First-principles data

When Zr2NCl [#187] (-1.2% biaxial strain in the (0001) plane) is calculated with PBE, the relative change in the (0001) interplanar spacing is 0.507 %.
We ran PBEsol on ordered Ge0.25Si0.75 [#160] (+0.75% biaxial strain in the (0001) plane) and found that its relative change in the (0001) interplanar spacing is -0.313 %.